Computed values

compound	symmetry	functional	remark	polycrystalline longitudinal elastic wave velocity vl [km s⁻¹]	transverse sound velocity vt of the polycrystalline aggregate [km s⁻¹]	θD from elastic constants [K]
Ca1 Cd2 La1	Fm3̄m	PET-OMAD-S (machine-learned potential)	-	3.338	1.748	191.2
Nb1 V1 W1 Zr1	F4̄3m	MACE-MPA-0 (machine-learned potential)	-	4.275	1.277	167.3
C4 Si2 Ti1 V1	Pm	PBEsol	-	8.957	4.487	670.4
Ag2 Ni1 Pd5	P2/m	PBEsol	-	4.742	2.272	311.3
CrMo2Si	Ama2	PBEsol	-	7.319	4.087	570.8
Ni2 V1	Cmcm	r2SCAN	-	6.431	3.221	480.6
Mo1 Si1 Ti1	Ima2	PBEsol	-	7.322	4.141	561.7
Fe2 Ir3 Rh1 Ta2	Fmmm	PBEsol	-	5.434	3.126	430.9
Sc1 W5	Cmmm	PBEsol	-	4.830	2.486	328.3
Cu4 Mg1 Mn1 S8 Si2	Pm	PBEsol	-	5.760	2.794	356.5
Ni4 Sb1 Sc1	F4̄3m	PET-OMat-S (machine-learned potential)	-	4.944	2.332	326.3
Nb6CuAg3	Amm2	PBEsol	doubtful: it relaxed to a cell whose proportions differ from the given one's by over 8%	5.207	2.642	344.5